DFT results

- Ba₄GeP₄ [P-43n, cubic]: r2SCAN+rVV10 formation energy -1.15 eV per atom